Computed values

When vanadium substituting for aluminum in ordered In0.25Al0.75As [No. 215] (ordered alloy) is calculated with r2SCAN, the nearest-neighbour V–As distance, charge state +1 is 2.44 Å, the V off-site displacement, q = +1 is 0.01 Å, the nearest-neighbour V–As distance, charge state 0 is 2.49 Å, the V off-site displacement, q = 0 is 0.01 Å, the nearest-neighbour V–As distance, charge state -1 is 2.52 Å and the V off-site displacement, q = -1 is 0.10 Å.